isolated slab with 8 metal-atom layers built from bulk ferroelectric Pca21 Hf$_{0.5}$Zr$_{0.5}$O$_{2}$ in the (011) orientation, +1.5% in-plane biaxial strain, no adsorbates, polar axis along [001], Hf and Zr on alternating planes by r2SCAN on r2SCAN+rVV10 geometries (remark: not checked against measurements; includes the effect of the field from its faces' net charge; it may have no barrier to the lower form; only metastable) => (E$_{slab}$ − N·E$_{bulk}$)/(2A), with E$_{bulk}$ at the same strain as the slab 1.865 J/m², E − E$_{bulk}$(monoclinic P21/c, unstrained) 627.7 meV per cation